Simulation summary

DFT (PBEsol) run on Co-Pt-Ni compound Co3Pt2Ni3 (P4mm) finished: heat of formation = -0.07 eV/atom
HSE06@PBE run on gallium aluminum phosphide Ga2AlP3 (P3m1), (11-20) slab, 7.7 Å film finished: conduction band minimum below the vacuum level = 4.00 eV
DFT (LDA) run on indium gallium aluminum antimonide InGaAl2Sb4 (Cm), (010) slab, 8.8 Å film finished: conduction band minimum below the vacuum level = 4.13 eV
PET-OMat-S (machine-learned potential) run on Cd4Hg2S3Se3 (P3m1) finished: C44 = 13.31 GPa, polycrystalline Poisson's ratio ν (Hill average) = 0.350